According to optB86b-vdW on r2SCAN geometries, vacancy-mediated migration of Na in tantalum diboride (space group P6/mmm) (substitutional on the Ta site, paired with V_Ta) (remark: not checked against measurements; a structure wasn't relaxed in its final electronic state; activation energies built on it missed their lab check) has a migration barrier within the (001) plane of 6.55 eV, an upper limit on the migration energy for diffusion in all three dimensions of 8.67 eV and a highest transition-state energy among the impurity hops, referenced to the ground-state impurity–vacancy complex of 3.34 eV.
According to ωB97X-D3(BJ), the product complex (PC) for the ligand exchange GeH<sub>2</sub>(CH<sub>3</sub>)<sub>2</sub>(g) + Al(CH<sub>3</sub>)<sub>3</sub>(g) → GeH(CH<sub>3</sub>)<sub>3</sub>(g) + AlH(CH<sub>3</sub>)<sub>2</sub>(g) (calculated as a singlet) has a S<sub>rel</sub> (298 K, 1 bar, separated reactants as zero) of -152.5 J/(mol K), a d(Ge–Al) of the additional bond between the reactants of 3.11 Å, a Mayer bond index of the additional Ge–Al bond joining the two reactants of 0.14, a d(H–Al) of the additional bond between the reactants of 1.92 Å, a Mayer bond index of the additional H–Al bond joining the two reactants of 0.20 and a Hirshfeld partial charge summed over the first reactant's atoms of 0.07 e.